Calculated properties

We ran RPBE on r²SCAN geometries on Be migration by the interstitial mechanism in Mo3Si (Pm-3n) (remark: not checked against measurements) and found that its barrier to long-range 3D migration is 0.07 eV and its solution energy at the highest saddle point, relative to bulk Be is 4.33 eV. When the reaction Mo((CH3)3CN)2(N(CH3)2)2* → Mo(CH3C(CH2)(CH3)N)((CH3)3CN)(N(CH3)2)2* + H* on Si-terminated tetragonal MoSi2(112) precovered with 1.8 (CH3)3CN per nm² (1.65 nm² cell) is calculated with harmonic transition-state theory on RPBE//rev-vdW-DF2 (remark: the surface itself rearranges; may be too fast, as any rise to the separated fragments isn't counted), the base-10 logarithm of the reaction probability per incident gas molecule at 300 °C, if not blocked by the layer is -55.0. We ran harmonic transition-state theory on optB88-vdW//rev-vdW-DF2 on the reaction Pt(CH3)3(Cp)* → Pt(CH3)2(Cp)* + CH3* on Si-terminated PtSi(011) (axes b < a < c) precovered with 15.8 Si per nm² (in-plane cell area 1.58 nm²) (remark: the same calculation in rev-vdW-DF2 missed its lab check on clean surfaces' barriers; the surface itself rearranges; the search may have missed a lower arrangement of the layer; may be too fast, as any rise to the separated fragments isn't counted) and found that its log10 of the rate constant of the forward reaction in s⁻¹ at 200 °C is 4.3, its log10 of the rate constant of the forward reaction in s⁻¹ at 300 °C is 5.8, its log10 of the rate constant of the forward reaction in s⁻¹ at 400 °C is 6.9 and its base-10 logarithm of the reactive sticking coefficient at 300 °C is -5.8. When Ca on Ga's site next to S on N's site in wurtzite GaN (P63mc) (in its lowest form at each charge) is calculated with r2SCAN (remark: not checked against measurements), the relaxation volume at charge +1, Fermi level at the top of the valence band is 22.6 Å³, the relaxation volume in charge state +1 with the Fermi level at the conduction band minimum is 28.3 Å³, the formation energy shift per percent of tensile biaxial (001) strain, q = +1, at EF = EV is -532 meV/%, the minimum ∂E_form/∂ε over orientations, uniaxial tension along [100] with lateral relaxation, charge state +1, Fermi level at Ev is -184 meV/% and the maximum strain derivative of the defect formation energy over orientations, uniaxial tension along [100], charge state +1, Fermi level at the VBM is -178 meV/%. When a defect pair of Sn substituting for Hf and Zr substituting for Hf (SnHf–ZrHf) in monoclinic hafnium(IV) oxide (charge -1, spin 1/2, about C1 symmetry, nucleus: O with 1 Zr at 2.02 Å, 1 Hf at 2.10 Å and 1 Sn at 2.10 Å, 2.1 Å from the atom with the most spin) is calculated with r²SCAN on HSE06 geometries (remark: this charge is never the stable one), the nuclear quadrupole coupling constant of ¹⁷O is -2.64 MHz and the net spin within the atom's Voronoi cell is 0.064 electrons. We ran r2SCAN on (0001) cleavage through a layer of substitutional Rh on Ru sites in elemental ruthenium (Ru) (P6_3/mmc) (3.95 Rh atoms/nm² (1 per 4 primitive surface cells), charge-neutral supercell, cleaved between atomic layers 2.13 Å apart) and found that its normal traction Tn at rigid opening δ = 2.2 Å is 7.19 GPa. We ran transition-state theory with Eckart tunneling on r²SCAN-D4//ωB97X-D3(BJ) on the ligand-exchange pathway from Pt(CH2CHCH2)2 + Si2H6 to PtH(CH2CHCH2) + CH2CHCH2SiH2SiH3 in the gas phase (remark: not checked against measurements; a lower saddle may exist) and found that its log10 of the high-pressure-limit rate constant (cm³ molecule⁻¹ s⁻¹) at 100 °C is -22.4, its log10 of the high-pressure-limit rate constant (cm³ molecule⁻¹ s⁻¹) at 200 °C is -20.0, its log10 of the high-pressure-limit rate constant (cm³ molecule⁻¹ s⁻¹) at 300 °C is -18.9 and its log10 of the high-pressure-limit rate constant (cm³ molecule⁻¹ s⁻¹) at 400 °C is -18.2. When SiH2Cl2 adsorbed on bare TaC(100) (coverage 0.78 per nm², intact) is calculated with r²SCAN+rVV10 (remark: at best metastable, as a reacted form is lower in r2SCAN+rVV10), the net Bader charge of the adsorbate is 0.01 e and the Φ(with adsorbate) − Φ(without adsorbate) is 0.20 eV. We ran ωB97M-V/C-PCM//B3LYP-D4 on the aqueous cleavage of the Si-O bond of Si(OH)3-OB(OH)3⁻ (a cluster model of borosilicate glass) by HF2⁻ with NH4⁺ (3 further explicit waters, etchant at 1 mol/L, its parts already together, associative path) (remark: this method missed its lab check; in ωB97M-V/SMD it lies below a neighboring minimum, so is no barrier from that side) and found that its ΔG(TS3, Si–O cleavage) vs. separated reactants at 25 °C is 6.9 kJ mol⁻¹. We ran HSE06 on a •Al≡N3 dangling bond with an added Cl, near the interface of Si3N4 on polar-face Al0.25Ga0.75N (0.7 Å from interface 1 on the Al0.25Ga0.75N side, metal-face Al0.25Ga0.75N(0001) in contact with Si3N4) (remark: one site in one model; the site was built around H, so may be tight; a lower structure may be missing; not checked against measurements) and found that its passivation reaction energy relative to Cl2 molecules, with the Fermi level at Al0.25Ga0.75N midgap (negative if exothermic) is -0.84 eV and its passivation energy using HCl, liberating 1/2 H2, negative when exothermic, with EF at gap centre of Al0.25Ga0.75N is 0.14 eV. We ran harmonic transition-state theory on r²SCAN+rVV10//rev-vdW-DF2 on the reaction Al(CH3CH(CH2)CH3)2(iPr-amd)* → Al(CH3CH(CH2)CH3)(iPr-amd)* + CH3CH(CH2)CH3* on Al-terminated Ni2Al3(10-11) (iPr-amd: N,N'-diisopropylacetamidinate) (remark: the same calculation in rev-vdW-DF2 missed its lab check on barriers) and found that its log10 of the rate constant of the forward reaction in s⁻¹ at 200 °C is 5.6, its log10 of the rate constant of the forward reaction in s⁻¹ at 300 °C is 6.9, its log10 of the rate constant of the forward reaction in s⁻¹ at 400 °C is 7.8, its 300 °C reverse rate constant per site at unit coverages, log10(k/s⁻¹) is -5.5 and its base-10 logarithm of the reactive sticking coefficient at 300 °C is -0.3. When Se on Si's site next to Se on Si's site in diamond cubic Si (Fd-3m) (charge +1, spin 1/2, about D3d symmetry, nucleus: Si with 4 Si at 2.35 to 2.36 Å, 5.86 Å from the atom with the most spin, mean of 12 alike) is calculated with r²SCAN on HSE06 geometries (remark: probably depends on the cell's size; sensitive to the k-mesh), the net spin within the atom's Voronoi cell is 0.006 electrons. We ran transition-state theory on PBEsol with r²SCAN+rVV10's prefactor on a single Sn adatom at a densely packed step edge of Ag(100) (remark: the same calculation in r2SCAN+rVV10 missed its lab check on barriers; the prefactor is assumed, and may be tenfold off) and found that its frequency per pathway of exchange descent at the step edge at 25 °C is 970000 s⁻¹, its frequency per pathway of exchange descent at the step edge at 100 °C is 1.8e+07 s⁻¹, its frequency per pathway of exchange descent at the step edge at 250 °C is 5.3e+08 s⁻¹ and its frequency per pathway of exchange descent at the step edge at 400 °C is 3.4e+09 s⁻¹. When the reaction NH2* + H2S → SH* + NH3 (surface group's replacement) on amorphous Si3N4 with 4.3 NH2 and 4.3 NH per nm² (in-plane supercell area of 1.16 nm²) is calculated with r²SCAN+rVV10 (remark: one patch of a glass that a learned potential made), the saddle-point distance R(H···N) of the bond formed in the reaction is 1.02 Å, the saddle-point distance R(Si···S) of the bond formed in the reaction is 2.73 Å, the TS bond length of the scissile S-H bond is 2.49 Å and the TS bond length of the scissile Si-N bond is 1.87 Å. When Ti migration by the vacancy mechanism in RuSi (Pm-3m) (on Si's site, paired with a vacancy of Si, rich limits set by the pure elements or spontaneous vacancies, ignoring other compounds) is calculated with optB86b-vdW on r²SCAN geometries (remark: the same calculation in r2SCAN missed its lab check; diffusion in real samples may be far faster), the diffusion activation energy at the equilibrium vacancy concentration under Ru-rich conditions is 3.56 eV and the diffusion activation energy at the equilibrium vacancy concentration under Si-rich conditions is 4.16 eV. When Re substituting for Ga (ReGa) in β-gallium sesquioxide (C2/m) (charge +3, spin 1/2, on the Ga site with 6 O at a mean 2.00 Å, about Cs symmetry, nucleus: Ga with 6 O at 1.89 to 2.16 Å, 3.17 Å from the atom with the most spin, mean of 2 alike) is calculated with r²SCAN on HSE06 geometries (remark: the isotropic part lacks core polarization; in a test radical the isotropic part was over 25% off the all-electron value), the gallium-69 contact hyperfine constant is 137 MHz and the dipolar hyperfine coupling T(⁶⁹Ga) (A∥ = A_iso + 2T) is 4.49 MHz. When an O atom (bonded to 3 In and 1 Zn; to 2 In and 1 Zn without the defect; 3.65 Å from the defect) at an O vacancy (charge +2; the missing O was bonded to 3 In; nearest metals In at 2.2 Å, In at 2.4 Å, In at 2.7 Å, Zn at 2.9 Å and In at 3.4 Å) in amorphous In-Zn oxide (In:Zn = 5:1) is calculated with r2SCAN (remark: such values missed their lab check; a learned potential made the glass), the C_Q (e²qQ/h) of ¹⁷O is 3.54 MHz and the EFG tensor asymmetry is 0.66. When gaseous SnEt (name: ethyltin) is calculated with binary-encounter-Bethe (BEB) theory on G0W0 levels//ωB97X-D3(BJ) (remark: not checked against measurements), the electron energy at which the ionization cross section peaks is 56 eV. When the reaction chd* → cyclo[CH2CHCHCHCHCH]* + H* on Mo(110) precovered with 1.1 PhMe per nm² (1.75 nm² cell, chd: 1,3-cyclohexadiene) is calculated with RPBE//rev-vdW-DF2 (remark: any barrier to entering the layer is left out), the transition-state energy referenced to the vapor-phase reactant is -0.60 eV. We ran r²SCAN+rVV10//rev-vdW-DF2 on the reaction Mo(NH2)(HI)I3* → Mo(NH2)I3* + HI* on Mo/N-terminated β-Mo2N(001) (remark: this method puts whole depositions too far uphill; the program warned about an electronic state; close to its periodic image, so may depend on the cell's size) and found that its reaction energy E_rxn, non-interacting separate adsorbates is -0.53 eV. When a defect pair of N substituting for O and a vacancy on the O sublattice (NO–VO) in rutile germanium(IV) oxide (charge 0, spin 1/2, about C2v symmetry, nucleus: N with 3 Ge at 1.80 to 1.88 Å, part of the defect, 4.37 Å from the atom with the most spin) is calculated with r²SCAN on HSE06 geometries (remark: this charge is never the stable one), the quadrupolar coupling constant CQ for nitrogen-14 is -5.39 MHz and the net spin within the atom's Voronoi cell is 0.076 electrons. We ran PBEsol on Ti60C15N25 with an amorphous structure (quenched from the melt) (remark: some light atoms bonded to each other; not fully relaxed; a learned potential made the glass) and found that its N(EF) is 0.59 states/(eV atom). When an O atom (bonded to C, and to Ti of the surface) of intact adsorbed HCOOH on chlorinated rutile TiO2(110), with 2.6 terminal Cl and 2.6 bridging Cl per nm² (adsorbed at an areal density of 0.87/nm²) is calculated with HSE06 ΔSCF on r²SCAN+rVV10 geometries (remark: not checked against measurements), the chemical shift ΔEb of the oxygen 1s binding energy relative to oxygen bonded to carbon in HCOOH vapour is -0.06 eV. When bare Pd(111) is calculated with r²SCAN+rVV10, the WF is 5.27 eV. When an O atom (bonded to 4 Zn; 3.37 Å from the defect) at an O vacancy holding one H (charge +1; as H on metal; the missing O was bonded to 1 Ga and 2 Zn; nearest metals Zn at 1.7 Å, Zn at 1.9 Å, Ga at 2.4 Å, Zn at 2.8 Å and Zn at 2.8 Å) in amorphous Ga-Zn oxide (Ga:Zn = 1:5) is calculated with r2SCAN (remark: such values missed their lab check; a learned potential made the glass), the C_Q (e²qQ/h) of ¹⁷O is 2.15 MHz and the EFG tensor asymmetry is 0.79. We ran r²SCAN+rVV10 on InMe3 adsorbed on bare tetragonal SrTiO3(001), TiO2-ended (coverage 0.83 per nm², reacted: split into InCH3 (on O) and 2 × CH3 (on Ti), 2 In-C bonds opened) (remark: the real surface's reconstruction is left out) and found that its adsorbate Bader charge (all original atoms) is 0.34 e and its E_vac(after adsorption) − E_vac(before adsorption) is 0.22 eV. When Sn substituting for Zn (SnZn) in zinc-blende ZnS (F-43m) is calculated with HSE06, the nearest-neighbour Sn–S distance, charge state +2 is 2.41 Å, the off-centre displacement of the Sn atom at charge +2 is 0.02 Å, the nearest-neighbour Sn–S distance, charge state +1 is 2.53 Å, the off-centre displacement of the Sn atom at charge +1 is 0.04 Å, the nearest-neighbour Sn–S distance, charge state 0 is 2.59 Å and the off-centre displacement of the Sn atom at charge 0 is 0.61 Å. We ran ωB97M-V//r²SCAN+rVV10 on the reaction Hf* + 4 F* + 4 Ga(NMe2)3(g) → Hf vacancy + Hf(NMe2)4(g) + 4 GaF(NMe2)2(g) at a top Hf atom (originally bonded to 6 F; already out on the surface, 6.3 Å from its lattice site) on fluorinated (-111) surface of monoclinic HfO2 with 18.3 F atoms per nm² (reconstructed surface, 1.31 nm² cell) (remark: r2SCAN+rVV10 missed its lab check on which materials etch; the surface has many rebuilt forms, and lower ones may exist; the surface is metastable, as it has a lower form) and found that its overall reaction energy, normalized per atom removed is 4.52 eV. When an O atom (neighbours Zn at 1.95 Å (which has 4 O), Zn at 2.03 Å (4 O), In at 2.06 Å (6 O), Zn at 2.26 Å (5 O)) in amorphous indium-zinc oxide (1:2 In:Zn) (sample 7, generated by quenching, no defect introduced, smeared by 1 eV, energy axis anchored to the peak position measured for ZnO) is calculated with LAK with a full core hole on r²SCAN geometries (remark: not checked against measurements; a learned potential made the glass), the O K-edge XAS peak cross-section (1st of 2 peaks) is 0.95 Mb and the oxygen K-edge photoabsorption cross section at peak 2 of 2 is 0.58 Mb. We ran r²SCAN+rVV10 with HSE06 band edges on Ni substituting for Zn (NiZn) in MgZnSe2 (P-4m2) (chemically ordered alloy) (remark: a further charge may be stable; this method missed its lab check) and found that its maximum stable charge state, q_max is 1 e and its lower end of the stable charge-state range is -1 e. When a defect pair of Ga substituting for Mg and N substituting for O (GaMg–NO) in magnesium monoxide (MgO) (Fm-3m) (lowest-energy structure taken separately for each charge) is calculated with HSE06 (remark: not checked against measurements), the (0/+) CTL above the VBM is 1.58 eV, the pressure coefficient of the (+1/0) transition level relative to the valence band maximum is -2 meV/GPa and the pressure coefficient of the (+1/0) transition level relative to the conduction band, as depth below the CBM is 67 meV/GPa. We ran PBEsol ΔSCF on r²SCAN+rVV10 geometries on a C atom (bonded to H, 2 C and Ru; one of 5 alike) of intact adsorbed (benzene)(1,3-cyclohexadiene)ruthenium on clean TiN(100) slab (adsorbed at an areal density of 0.86/nm²) (remark: not checked against measurements; partly dissociated, with a bond stretched by over 18%) and found that its core-level C 1s binding-energy shift (relative to C bonded to H, 2 C and Ru in gaseous Ru(C6H6)(chd), a weighted mean over 9 such atoms, after adding the adsorbate-free surface's work function) is -2.39 eV.